α-cristobalite SiO2(101) with 4.9 Cl per nm², etch step (*O)3SiCl + HCl(g) → (*O)2SiCl2 + *OH (HCl breaking the Si-O back bond), 1.63 nm² cell by HSE06-D3(BJ)//r2SCAN+rVV10 with a ωB97M-V cluster correction (remark: r2SCAN+rVV10 missed its lab check on barriers) => activation barrier (from the adsorbed state) 1.70 eV, transition-state energy (relative to the separated reactants) 1.51 eV, reverse barrier 0.65 eV, overall barrier (largest rise from any state to a later one) 1.70 eV
2×1-reconstructed Si(100) with each dimer atom terminated by one H, reaction Si-H* + CoCp(CO)2 → Si-Co(CO)2* + CpH (ligand exchange on a hydrogen-ended surface), 1.18 nm² slab cell by r2SCAN+rVV10 (remark: not checked against measurements; the saddle covers only part of the step) => activation barrier (from the adsorbed state) 1.32 eV, transition-state energy (relative to the separated reactants) 0.90 eV, reverse barrier (from the adsorbed products) 1.61 eV, overall barrier (largest rise from any state to a later one, desorption included) 1.32 eV